{"formula": "the reaction Ru(C2H5)Cp(CO)2* → Ru(C2H4)Cp(CO)2* + H* on Ru(0001) precovered with 10.1 O per nm²", "case": "1.59 nm² cell", "xc": "rev-vdW-DF2", "remark": "this method missed its lab check on clean surfaces' barriers", "reaction barrier measured from the adsorbed reactant [eV]": 0.71}
{"formula": "decomposition of surface-bound SiBr(CH₃)₃ to surface-bound Si(CH₃)₃ and bromine adatom on Mo(110)", "xc": "r²SCAN+rVV10//rev-vdW-DF2", "remark": "the same calculation in rev-vdW-DF2 missed its lab check", "reaction barrier measured from the adsorbed reactant [eV]": 0.27, "apparent activation energy relative to the gas-phase reactant [eV]": -0.67}